low-density a-InGaZnO<sub>4</sub> (ρ = 4.75 g/cm³), In atom (neighbours O at 2.06, 2.08, 2.10 and 2.23 Å; nearest metal Zn at 3.00 Å; 2.46 Å from the defect) at an O vacancy holding two H (charge +1; as H2; the missing O was bonded to 2 In, 1 Ga and 1 Zn; nearest metals Zn at 2.2 Å, Ga at 2.3 Å, In at 2.6 Å, In at 2.6 Å and Ga at 3.2 Å) / HSE06 on r2SCAN geometries (remark: a learned potential made the glass; this form is never the stable one in HSE06) / site-projected s spin magnetisation (PAW sphere): 0.005 electrons / atomic p spin population (PAW sphere): 0.004 electrons / d-orbital spin population in the atom's PAW sphere: 0.003 electrons